Computed values

* Ni2PtCuAl2 (P-4m2): LDA volume 15 Å³/atom
* CoFe2O4 (Fd-3m, cubic): rigid-ion Morse (force field) volume 10 Å³/atom